Computed values

Task: estimate the r²SCAN result for Pca2₁ ZrO$_{2}$ with 6.25% Sn on the cation sites ((111) film, -2% biaxial strain, one Zr$_{30}$Sn$_{2}$O$_{64}$ SQS) (remark: not checked against measurements).
Answer: lattice constant a 5.245 Å, lattice constant b 5.030 Å and lattice constant c 5.063 Å

Task: estimate the r²SCAN-D4/SMD//B3LYP-D4 result for the aqueous cleavage of the Si-N bond of SiF3-N(SiH3)2 (a cluster model of silicon nitride) by acid hydrolysis with H3O⁺ (1 further explicit water, etchant at 1 mol/L, associative path) (remark: this method missed its lab check; with so few waters the separated reactants lie too high, so the etchant seems too reactive).
Answer: Gibbs energy of the product complex relative to the separated reactants (25 °C) -6.8 kJ/mol

Q: What does r²SCAN+rVV10//rev-vdW-DF2 give for the reaction Ni(CH3CH(CH2)NC(CH3)NCH(CH3)CH3)(iPr-amd)* → Ni(iPr-amd)* + CH3CH(CH2)NC(CH3)NCH(CH3)CH3* on Ni/Si-terminated NiSi(010) (axes b < a < c) (iPr-amd: N,N'-diisopropylacetamidinate) (remark: the same calculation in rev-vdW-DF2 missed its lab check; the surface itself rearranges; no saddle, as the path falls straight to the products)?
A: The energy of the proposed path's top above the adsorbed reactant is 0.07 eV.

Q: What does dielectric-dependent r²SCAN hybrid on r²SCAN geometries give for W_Si at the 30° Shockley partial in cubic Si (space group Fd$\bar{3}$m) (Burgers vector 1/6⟨112⟩, line along ⟨110⟩, glide plane (111), core structure: glide set, with its core atoms paired along the line, one defect per 15.4 Å of line) (remark: the same calculation in r2SCAN missed its lab check)?
A: The binding energy to the dislocation (positive if they attract, charge 0) is 0.40 eV.

Task: estimate the RPBE on rescaled r²SCAN geometries result for Ar trapped at a vacancy of C in TaC (space group Fm-3m) (remark: not checked against measurements; the small cell strains the interstitial, raising its energy).
Answer: log10 of the vacancies per host atom needed to trap half of the Ar (100 °C) -62.3, log10 of the vacancies per host atom needed to trap half of the Ar (400 °C) -34.1 and log10 of the vacancies per host atom needed to trap half of the Ar (800 °C) -21.0

Q: What does rev-vdW-DF2 give for HCOO adsorbed on a (111) rhodium surface already carrying 1.3 acetylacetonate groups per square nanometer (1.57 nm² cell, acac: acetylacetonate) (remark: this method missed its lab check on clean surfaces)?
A: The formation energy (against H2O(g), CH4(g) and H2(g)) is 0.99 eV.

Task: estimate the binary-encounter-Bethe (BEB) theory on G0W0 levels//ωB97X-D3(BJ) result for gaseous Al(EtCp)Me2 (name: (ethylcyclopentadienyl)dimethylaluminium) (remark: not checked against measurements).
Answer: electron energy at the peak of the ionization cross section 69 eV

Q: What does r²SCAN+rVV10 give for the reaction TiCl4 → TiCl3* + Cl* (dissociative adsorption) on anatase TiO$_{2}$(101), bare (in-plane supercell area of 1.16 nm²) (remark: so low a frequency is only rough)?
A: The lower bound on the transition state's imaginary frequency is 109 cm-1.